Simulation summary

Pd₃RhTe₈ in C2/m by r2SCAN+rVV10 => reflectance (450 nm) 67 %, reflectance (550 nm) 69 %, reflectance (633 nm) 69 %, reflectance (650 nm) 69 %